Computed values

KRbAl2Ge2O8 (No. 143); revPBE+D3(BJ) (remark: doubtful: the cell and its end members may not have kept one structure); energy of mixing from RbAlGeO4 and KAlGeO4 in the P63 structure 1.475 meV/atom